According to PBE+D3(BJ), monoclinic AlB7N8 [Cm, no. 8] (at 1 GPa) has a cell volume per atom of 9.2 A^3/atom.
At the SevenNet-l3i5 (machine-learned potential) level, tetragonal Ba2FeNbO6 [I4/mmm, no. 139] shows an energy relative to the P4/mmm ordering with 33% unlike pairs of -29.72 meV per atom.
At the DFT (PBEsol) level, tetragonal RhO2 [P4_2/mnm, no. 136] (+0.75% uniaxial strain along [110]) shows a density of states N(E) averaged over approximately EF ± 0.2 eV of 0.600 states/eV per atom, a ΔE vs. the undeformed cell of 0.663 meV per atom and an axial stress under uniaxial loading (tensile positive) of 3.083 GPa.
At the DFT (PBE) level, orthorhombic RhCo3 [Pmm2, no. 25] (-3% uniaxial strain along [001]) shows a cell length a of 2.631 Å, a cell length b of 4.146 Å, a cell parameter along the c axis of 4.296 Å, a density of 9.913 g/cm3, a mean nearest-neighbour (NN) spacing of 2.488 Å and a min. Co–1NN distance of 2.460 Å.